{"formula": "PdSe2", "sg": "Pa-3", "case": "+1.5% biaxial strain in the (110) plane, other dimensions held", "xc": "DFT (LDA)", "electronic density of states near the Fermi level (within about 0.4 eV) [states/eV per atom]": 0.584, "ΔE vs. the undeformed cell [meV atom⁻¹]": 4.957, "average in-plane normal stress (+ tensile, − compressive) [GPa]": 3.001}